First-principles data

We ran scalar-relativistic ωB97M-V on an isolated neutral C–Sc atom pair (lowest electronic state found, relative to the separate atoms) (remark: not checked against measurements) and found that its interaction energy at a separation of 0.35 Å is 829.1 eV, its interaction energy at a separation of 0.4 Å is 598.2 eV, its interaction energy at a separation of 0.45 Å is 446.4 eV, its interaction energy at a separation of 0.5 Å is 340.1 eV, its interaction energy at a separation of 0.6 Å is 197.2 eV and its interaction energy at a separation of 0.7 Å is 110.7 eV.
We ran r2SCAN ΔSCF on r2SCAN+rVV10 geometries on an N atom (bonded to 2 C and Si, and to Ti of the surface; one of 2 alike) of intact adsorbed SiMe2(NMe2)2 on bare (100) face of TiN (coverage 0.86 per nm²) (remark: its lab check passed, but had no case like this; the hole is probably overscreened in this small cell) and found that its N 1s binding energy (referenced to the Fermi level, calibrated to one measured line) is 400.86 eV, its N 1s binding energy shift relative to the substrate peak is 3.64 eV and its final-state component of the N 1s CLS (referenced to the substrate line) is 1.70 eV.
When an H atom (no metal; nearest O at 2.62 and 2.70 Å; H at 0.746 Å) at an O vacancy holding two H (charge +1; as H2; the missing O was bonded to 3 Ga; nearest metals Ga at 1.7 Å, Ga at 2.6 Å, Ga at 2.8 Å, Ga at 2.9 Å and Ga at 3.4 Å) in amorphous Ga-Zn oxide (Ga:Zn = 5:1) is calculated with DFT-r2SCAN (remark: not checked against measurements; a learned potential made the glass; this form is never the stable one in HSE06), the Fermi contact term of the ¹H hyperfine interaction is 12 MHz, the principal ¹H hyperfine coupling constant of least magnitude is 10.1 MHz, the principal value of A(¹H) with the second-largest magnitude is 10.8 MHz and the principal value of A(¹H) with the largest magnitude is 15.0 MHz.
We ran RPBE ΔSCF on r2SCAN+rVV10 geometries on a C atom (bonded to 3 F and C; one of 2 alike) of intact adsorbed hexafluoroacetylacetone (enol) on bare (010) surface of NiSi (space group Pnma, b < a and b < c) (coverage 0.89 per nm²) (remark: not checked against measurements; the thin slab distorts; the surface is metastable, as it has a lower form) and found that its core-level C 1s binding-energy shift (relative to C bonded to 3 F and C in gaseous Hhfac, 1.32, 1.34, 1.35 and 1.54 Å from its heavy neighbours, after adding the adsorbate-free surface's work function) is -2.20 eV.
When a Zn atom (bonded to 4 O at 1.90 to 2.12 Å) in amorphous In-Zn oxide (In:Zn = 2:1) (defect-free, quenched sample 2) is calculated with LAK on r2SCAN geometries (remark: such values missed their lab check; a learned potential made the glass), the C_Q (e²qQ/h) of ⁶⁷Zn is 21.4 MHz.
When the aluminum-aluminum pair (AlHf–AlHf) in monoclinic hafnium dioxide (charge -2, atom: Al with 5 O at 1.85 to 2.02 Å, part of the defect) is calculated with PBEsol ΔSCF on r2SCAN geometries (remark: such values missed their lab check, which had only other elements), the Al 2p core-level binding energy shift relative to substitutional Al on the Hf site in charge state -1 is -0.24 eV.
When gaseous V(NEtMe)4 (name: tetrakis(ethylmethylamido)vanadium) is calculated with ωB97X-D3(BJ), the V(center)–N(ligand) distance is 1.854 angstrom, the narrowest N–V–N angle is 109 degrees and the maximum N-V-N angle is 110 degrees.
We ran LAK + Boltzmann transport with a constant mean free path on B2 LaMg (space group Pm-3m, cubic) (r2SCAN structure) (remark: the same calculation in r2SCAN missed its lab check) and found that its ordinary low-field Hall coefficient R_H at 295 K (negative for electrons) is -0.849 ×10⁻¹⁰ m³/C.
We ran r2SCAN + Landauer transport on the Σ33 (714)[11-2] symmetric tilt grain boundary in fcc Al (remark: this method missed its lab check) and found that its RA is 0.389 fΩ m², its 1 − T̄ (T̄ = mean electron transmission probability) is 35.3 % and its Landauer G/A is 0.9074 ×10¹⁵ S/m².
When a vacant zirconium site (VZr) in monoclinic zirconium oxide (space group P21/c, monoclinic) (charge -1, spin 1/2, about C1 symmetry, nucleus: O with 2 Zr at 1.92 to 1.97 Å, 2.57 Å from the atom with the most spin) is calculated with DFT-HSE06 (remark: the state is in doubt), the ¹⁷O A-tensor eigenvalue of smallest magnitude is -0.70 MHz, the ¹⁷O A-tensor eigenvalue of intermediate magnitude is -1.09 MHz, the principal component of A(¹⁷O) with the largest absolute value is -10.8 MHz and the core-polarization contribution to the ¹⁷O isotropic hyperfine coupling constant is 2.48 MHz.
When Na on Ta's site in amorphous Ru50Ta50 (mean over sites) is calculated with RPBE on r2SCAN geometries (remark: not checked against measurements; a learned potential made the glass; some hops differ from the host atom's; only 1 site gave a value; sites were chosen for an easy hop of the host's atom), the binding energy to a neighboring Ta vacancy (positive = attractive) is 0.22 eV.
We ran r2SCAN+rVV10 on N2H4 on an otherwise clean Ir(111) surface (coverage 0.98 per nm², intact) and found that its E_def(surface) is 0.10 eV, its E(adsorbate in adsorbed geometry) − E(relaxed free adsorbate) is 0.44 eV, its adsorbate-surface interaction energy relative to the deformed fragments is -2.40 eV, its nonlocal dispersion contribution to the adsorption energy is -0.36 eV, its zero-point energy change upon adsorption (ΔZPE) is 0.10 eV and its highest normal-mode wavenumber of the adsorbate in the harmonic approximation is 3494 cm⁻¹.
We ran r2SCAN+rVV10//rev-vdW-DF2 on CH2CHOH adsorbed on Pt(111) (remark: the same calculation in rev-vdW-DF2 missed its lab check) and found that its ΔE_ads (negative for stable adsorption) is -1.80 eV and its reaction energy to form it from the gases CH4, H2O and H2 is 1.47 eV.
We ran r2SCAN with semicore states on an O atom (bonded to 1 Ga and 2 Zn at 1.88 to 1.93 Å) in amorphous InGaZnO4 (cooled at 3 K/ps) (defect-free, quenched sample 3) (remark: such values missed their lab check; a learned potential made the glass) and found that its ¹⁷O quadrupole coupling C_Q (eQV_zz/h) is 4.37 MHz.
We ran r2SCAN+rVV10 on Mo(110) with 1/4 ML of substitutional Sb in the topmost layer (remark: the added element's arrangement is assumed) and found that its vacuum work function is 4.38 eV.
When polar orthorhombic Hf0.5Zr0.5O2 (space group 29) with a cation-site C fraction of 12.5% (stress-free, one quasi-random Hf14Zr14C4O64 cell) is calculated with DFT-HSE06 (remark: not checked against measurements; uncertain, as one strain is very soft), the K_VRH is 160 GPa and the G_H is 74 GPa.
When tetrakis(ethylmethylamido)hafnium adsorbed on a full inhibitor layer of pyridine (bound by pyridine → C5H4N* + ½ H2; 4.7 per nm²), less one molecule per cell, on W (110), bare (1.48 nm² cell) is calculated with transition-state theory on optB88-vdW//r2SCAN+rVV10 (remark: not checked against measurements; with estimated vibrations), the Arrhenius activation energy for molecular desorption (250 °C) is 1.04 eV, the log10 of the first-order rate constant for molecular desorption in s⁻¹ at 150 °C is 8.1, the log10 of the first-order rate constant for molecular desorption in s⁻¹ at 250 °C is 10.5 and the log10 of the first-order rate constant for molecular desorption in s⁻¹ at 350 °C is 12.0.
We ran transition-state theory on rev-vdW-DF2//r2SCAN+rVV10 on the reaction O-[C3H9Si]* + Ru(EtCp)2 → O-Ru(EtCp)* + [C3H9Si]EtCp (Ru(EtCp)2 = bis(ethylcyclopentadienyl)ruthenium) at a full inhibitor layer of hexamethyldisilazane (bound by SiMe3(NHSiMe3) + H* → SiC3H9* + SiC3H11N; 2.8 per nm²) on amorphous SiO2 with 4.1 OH per nm² (1.45 nm² cell, gas at 10 Pa) (remark: not checked against measurements; from a constrained structure, not a true saddle; one patch of a glass that a learned potential made; the final products' energy is unknown; the slab has a lower form; with estimated vibrations) and found that its common logarithm of the net per-site reaction rate in s⁻¹ at 150 °C, competition from other reactions ignored is -48.2, its common logarithm of the net per-site reaction rate in s⁻¹ at 250 °C, competition from other reactions ignored is -39.6 and its common logarithm of the net per-site reaction rate in s⁻¹ at 350 °C, competition from other reactions ignored is -33.8.
When the reaction [C4H9O3P]H* + HfCl4 → [C4H9O3P]HfCl3* + HCl at a full inhibitor layer of butylphosphonic acid (bound by BuPO3H2 + H* → PC4H10O3* + H2; 5.1 per nm²), less one molecule per cell, on H-terminated Si(100)-(2×1), one H per surface dimer atom (1.18 nm² cell, gas at 10 Pa) is calculated with transition-state theory on ωB97M-V//r2SCAN+rVV10 (remark: not checked against measurements; from a constrained structure, not a true saddle; the products lie above the transition state; with estimated vibrations), the k_B T² d ln k/dT for the reaction from the adsorbed state at 250 °C is 1.20 eV, the log10 of the rate constant from the adsorbed state in s⁻¹ at 250 °C is 1.6 and the log10 of the reactive sticking coefficient at 250 °C is -3.0.
We ran r2SCAN+rVV10 on a tetragonal (P42/nmc) ZrO2 supercell with 12.5 Y atoms per 100 cation sites and 3.12 compensating vacancies per 100 O sites, with the dopants filling consecutive cation planes stacked along [001] of the polar phase (stress-free, Zr28Y4O62 cell) (remark: the tetragonal cell is distorted, and is tetragonal only on average; the atoms moved further after the cell was relaxed, which leaves some stress) and found that its effective coordination of Y atoms is 7.3, its mean bond distance of Y to its bonded neighbours is 2.316 angstrom, its effective coordination of Zr atoms is 6.8, its mean bond distance of Zr to its bonded neighbours is 2.155 angstrom, its effective coordination of O atoms is 3.5 and its mean bond distance of O to its bonded neighbours is 2.171 angstrom.
When gas-phase dissociative attachment (e + Fe(C4H6)(CO)3 → CO + Fe(C4H6)(CO)2⁻) (ligand: butadiene) is calculated with B2GP-PLYP-D3(BJ)//ωB97X-D3(BJ) (remark: not checked against measurements; the double hybrid and the other functionals disagree; spin-contaminated), the thermochemical threshold at 0 K is 1.49 eV.
We ran rev-vdW-DF2 on a 4-atom Ti cluster on monolayer 1T-HfS2 (unreacted with the surface) (remark: the same calculation in r2SCAN+rVV10 missed its lab check) and found that its energy of the heaped or upright form less the flat-lying form is -0.11 eV.
We ran harmonic transition-state theory on optB88-vdW//rev-vdW-DF2 on the reaction Al(CH3CH(CH2)CH3)(Cp)* → Al(Cp)* + CH3CH(CH2)CH3* on Al-terminated γ-TiAl(110) (remark: the same calculation in rev-vdW-DF2 missed its lab check on barriers; no saddle, as the path falls straight to the products) and found that its lg(k_fwd/s⁻¹) at 200 °C is 12.2, its lg(k_fwd/s⁻¹) at 300 °C is 12.3, its lg(k_fwd/s⁻¹) at 400 °C is 12.3 and its log10 of the site-normalized backward rate constant in s⁻¹ at unit coverages, 300 °C is 11.7.
When a freestanding 2.93 nm thick membrane with (100) surface orientation, made of PtAl (space group P213, cubic) (24 atomic layers, both faces Al/Pt-terminated and cut 0.92 Å above the next Al/Pt layer) is calculated with DFT-r2SCAN, the electronic density of states at the Fermi energy, N(E_F) is 0.119 states/(eV atom).